Within DFT (PBE), B1 TiC (001) (film 8.7 angstroms in thickness) is found to have a ⟨dNN⟩ of 2.122 angstrom, a separation of the film's two opposite outermost atomic planes of 6.582 angstrom and a separation of the closest pair of atoms of 2.085 angstrom.

Within DFT (PBEsol), AgCrS2 (11-20) in R3m, no. 160 (film 5.2 angstroms in thickness) is found to have a ⟨dNN⟩ of 2.315 angstrom, a separation of the film's two opposite outermost atomic planes of 3.738 angstrom and a separation of the closest pair of atoms of 2.274 angstrom.

Within DFT (PBEsol), zincblende CdSe (110) in F-43m, no. 216 (film 8.6 angstroms in thickness) is found to have a ⟨dNN⟩ of 2.582 angstrom, a separation of the film's two opposite outermost atomic planes of 6.878 angstrom and a separation of the closest pair of atoms of 2.575 angstrom.

Within rev-vdW-DF2, a 2D form of FeI2 in P-3m1, no. 164 (4-layer) (remark: not the ground state) is found to have a ⟨dNN⟩ of 2.803 angstrom, a thickness d from the bottommost to the topmost atom of 23.42 angstrom and an average layer spacing d_avg of 6.724 angstrom.

Al2Cu (110) in Immm, no. 71 (film 11.3 angstroms in thickness) was studied in DFT (PBE), where its ⟨dNN⟩ equals 2.670 angstrom, its separation of the film's two opposite outermost atomic planes equals 9.104 angstrom and its separation of the closest pair of atoms equals 2.633 angstrom.

A 2D form of CuFeCl4 in C2/m, no. 12 (2-layer) was studied in rev-vdW-DF2, where its ⟨dNN⟩ equals 2.393 angstrom, its thickness d from the bottommost to the topmost atom equals 8.694 angstrom and its average layer spacing d_avg equals 5.795 angstrom.

Within r2SCAN+D3(BJ), a 2D form of ordered Mo0.25W0.75S2 in R3m, no. 160 (1 monolayer) is found to have a ⟨dNN⟩ of 2.404 angstrom, a thickness d from the bottommost to the topmost atom of 3.121 angstrom and a length of lattice vector a of 6.345 angstrom.

A (100) slab of CaPd2As2 (thickness ≈ 9 Å, indices referred to the ordered cell, P substituted for the outermost As) was studied in DFT (PBEsol), where its ⟨dNN⟩ equals 2.485 angstrom, its thickness d from the bottommost to the topmost atom equals 6.395 angstrom and its distance from a substituted site to the nearest host atom in the film equals 2.367 angstrom.